Q: What does r2SCAN meta-GGA give for FeRh$_{2}$Pt (P4/mmm)?
A: The density of states at the Fermi energy is 0.59 per eV per atom.

Task: estimate the r2SCAN meta-GGA result for Li$_{9}$Ge$_{4}$ (Cmcm).
Answer: density of states at the Fermi energy 0.19 per eV per atom

Task: estimate the r2SCAN meta-GGA result for HfTa$_{2}$Rh$_{5}$ (Pbam).
Answer: density of states at the Fermi energy 0.76 per eV per atom

Q: What does r2SCAN meta-GGA give for La4Rh3Si (Pmm2)?
A: The density of states at the Fermi energy is 0.56 per eV per atom.

Q: What does r2SCAN meta-GGA give for CaPt$_{2}$InSi (P4/nmm)?
A: The density of states at the Fermi energy is 0.50 per eV per atom.

Task: estimate the r2SCAN meta-GGA result for La$_{2}$Au$_{2}$In$_{3}$ (C2/m).
Answer: density of states at the Fermi energy 0.66 per eV per atom

Q: What does r2SCAN meta-GGA give for MnFeRhGa (P-4m2)?
A: The density of states at the Fermi energy is 0.55 per eV per atom.

Q: What does r2SCAN meta-GGA give for TiPtP (P-62m)?
A: The density of states at the Fermi energy is 0.66 per eV per atom.

Q: What does r2SCAN meta-GGA give for Y$_{2}$B$_{3}$C$_{2}$ (Cmmm)?
A: The density of states at the Fermi energy is 0.29 per eV per atom.

Q: What does r2SCAN meta-GGA give for La$_{2}$Cu$_{4}$Ga$_{3}$Al (P-4m2)?
A: The density of states at the Fermi energy is 0.58 per eV per atom.

Q: What does r2SCAN meta-GGA give for Ba$_{3}$ZnIn$_{3}$ (C2/m)?
A: The density of states at the Fermi energy is 0.52 per eV per atom.

Task: estimate the r2SCAN+rVV10 result for La$_{3}$AsS$_{2}$ (Immm).
Answer: density of states at the Fermi energy 0.43 per eV per atom

Q: What does r2SCAN meta-GGA give for EuAu5 (P6/mmm)?
A: The density of states at the Fermi energy is 0.41 per eV per atom.

Q: What does r2SCAN meta-GGA give for ScZr5Al2 (Pbam)?
A: The density of states at the Fermi energy is 0.86 per eV per atom.

Q: What does r2SCAN meta-GGA give for LaNi$_{2}$Au (Pmma)?
A: The density of states at the Fermi energy is 0.48 per eV per atom.

Q: What does r2SCAN meta-GGA give for Cs3Sr(BO3)2 (P-3m1)?
A: The density of states at the Fermi energy is 0.50 per eV per atom.